At the r2SCAN shifted to the HSE06 gap level, PbRbFr2F6 in Fm-3m shows a refractive index at long wavelengths of 1.66, an electronic permittivity of 2.77, a refractive index at 589 nm of 1.53, an onset of direct absorption at 1 per μm of 1.53 eV, a calculated onset above band gap of 0.10 eV and an onset of direct absorption at 10 per μm of 1.53 eV.